Calculated properties

## Ag2CdGeS4 (space group #121), temperature: 900, bands: hse06, carriers: holes, doping: 19
strained cells' stresses (r2SCAN) results
longitudinal modulus, as AMSET was given it: 83 GPa

## CuNbW2Te6 (space group #36), temperature: 600, bands: hse06, carriers: holes, doping: 19
strained cells' stresses (r2SCAN) results
longitudinal modulus, as AMSET was given it: 103 GPa